First-principles data

rhombohedral BeHgZn2S4 (space group R3m), (11-20)-oriented surface, t_film = 9.4 Å | HSE03 | electron affinity 3.77 eV
Cs2NaTiCl6, film with its surfaces parallel to the (110) planes, roughly 11 angstroms thick | DFT-r2SCAN | electron affinity 4.24 eV
Ba4SbBr5 (space group C2/m), (110) surface, 9.5 Å film | DFT (LDA) | electron affinity 2.93 eV
tetragonal Cd2SnSiP4 (space group I-4), (100)-oriented surface, t_film = 11.5 Å | DFT-r2SCAN | electron affinity 4.06 eV
MoSSe, 2D sheet | r2SCAN+D3(BJ)-ATM | electron affinity 4.22 eV
SrInAlTe4, film with its surfaces parallel to the (100) planes, ~12 Å thick, indexed on the ordered crystal's axes | v2-sregTM | electron affinity 4.25 eV
ordered GaTe0.5Se0.5, neutral missing selenium atom in a sheet, 32-atom supercell | HISS (remark: doubtful) | electron affinity 4.43 eV
La2Ni2AsP (space group P-6m2), (11-20) surface, 4.1 Å film | DFT-PBEsol | electron affinity 3.19 eV
orthorhombic SnGe2Se2Te (space group Cmc21), (010)-oriented surface, t_film = 9.1 Å | DFT-HSE06 | electron affinity 3.60 eV
BaCu2HfSe4 (space group I222), (001) surface, 4.2 Å film | HISS | electron affinity 2.78 eV
HBiSe2O6, neutral missing oxygen atom (site 4 of 6) in a sheet, 30-atom supercell | DFT-PBEsol (remark: doubtful) | electron affinity 2.86 eV
rhombohedral NaInSe2 (space group R-3m), (11-20)-oriented surface, t_film = 4.0 Å | PBE0@PBE | electron affinity 2.81 eV
Ag2TeI4 (space group I4/m), (100) surface, 12.0 Å film | DFT-PBEsol | electron affinity 5.05 eV
monoclinic Pb4SnSSe4 (space group C2/m), (100)-oriented surface, t_film = 12.3 Å | DFT (LDA) | electron affinity 4.19 eV
monoclinic AuAsTe (space group C2/m), (001)-oriented surface, t_film = 6.6 Å | HSE12 (remark: doubtful: this k-mesh is coarse for a metal) | electron affinity 4.21 eV
HfZrS4 (space group C2/m), sheet, 1 layer | r2SCAN+rVV10 | electron affinity 5.22 eV